Formula; Space group; Case; Method; Result
MgI2; R-3m; +3% biaxial strain in the (0001) plane; PET-OMat-S+D3(BJ) (machine-learned potential); lowest optical phonon at the zone centre (negative if imaginary) 62.13 cm⁻¹
InTe; P63/mmc; +1.6% uniaxial strain along [11-20]; DFT (LDA); "energy relative to the unstrained cell 1.306 meV/atom; uniaxial stress, positive in tension 0.766 GPa"
LaYO3; P-3m1; -; rVV10; hole mass (harmonic mean over directions) 8.568 m_e
Pb6CdSe2Te5; No. 160; -; DFT (LDA); volume 38.6 Å³/atom